First-principles data

Ni$_7$Ir$_3$Si$_4$ (C2/m, No. 12) was studied in r2SCAN, where its ρ × λ (worst axis) equals 25.6 ×10⁻¹⁶ Ω m².
YPd$_2$B$_2$C (I4/mmm, No. 139) was studied in r2SCAN, where its ρ × λ (worst axis) equals 11.2 ×10⁻¹⁶ Ω m².
Ti$_4$SnGeN$_2$ (P$\bar{6}$m2, No. 187) was studied in r2SCAN, where its ρ × λ (worst axis) equals 29.8 ×10⁻¹⁶ Ω m².
Within r2SCAN, Hf$_4$FeRu$_3$ (Pmmm, No. 47) is found to have a ρ × λ (worst axis) of 25.2 ×10⁻¹⁶ Ω m².
Ti$_3$Cu (P4/mmm, No. 123) was studied in r2SCAN, where its ρ × λ (worst axis) equals 23.0 ×10⁻¹⁶ Ω m².
Within r2SCAN, Sc$_2$Ru$_5$ZnSi$_2$ (P4/mbm, No. 127) is found to have a ρ × λ (worst axis) of 26.6 ×10⁻¹⁶ Ω m² and a current spin polarisation P of 9 %.
Hf$_4$CN$_3$ (R$\bar{3}$m, No. 166) was studied in r2SCAN, where its ρ × λ (worst axis) equals 11.9 ×10⁻¹⁶ Ω m².
CoRh2Ir2 (Immm) was studied in r2SCAN, where its ρ × λ (worst axis) equals 10.3 ×10⁻¹⁶ Ω m².
Within r2SCAN, La$_2$Co$_2$Zn$_2$C (C2/m, No. 12) is found to have a ρ × λ (worst axis) of 46.0 ×10⁻¹⁶ Ω m².
Sc$_6$PdGa$_2$ (Immm, No. 71) was studied in r2SCAN, where its ρ × λ (worst axis) equals 72.5 ×10⁻¹⁶ Ω m² and its current spin polarisation P equals 0.0 %.
Within r2SCAN, Sc$_2$Pd (Pnma, No. 62) is found to have a ρ × λ (worst axis) of 35.9 ×10⁻¹⁶ Ω m².
Within r2SCAN, Sc$_4$RhZn$_2$In (R$\bar{3}$m, No. 166) is found to have a ρ × λ (worst axis) of 19.3 ×10⁻¹⁶ Ω m².
NiRh$_6$Ir$_5$ (Cmmm, No. 65) was studied in r2SCAN, where its ρ × λ (worst axis) equals 6.78 ×10⁻¹⁶ Ω m².
Sc$_3$ZrIn (C2/m, No. 12) was studied in r2SCAN, where its ρ × λ (worst axis) equals 46.1 ×10⁻¹⁶ Ω m² and its current spin polarisation P equals 14 %.
Within r2SCAN, Nb$_6$MoRu$_3$ (P2$_1$/m, No. 11) is found to have a ρ × λ (worst axis) of 22.3 ×10⁻¹⁶ Ω m².
Within r2SCAN, CaLaPt (Amm2, No. 38) is found to have a ρ × λ (worst axis) of 33.6 ×10⁻¹⁶ Ω m².